Simulation summary

Ga1 In1 Li3 (space group R3m), (112̄0) slab, d_slab = 9.0 Å by PBE (remark: doubtful: it includes the strain energy of another functional's geometry) -> γ_surf 0.7 J/m^2
Ga1 N3 Sc2 (space group Cmc2₁) by PBE (remark: doubtful: it includes the strain energy of another functional's geometry) -> E_form -1.2 eV per atom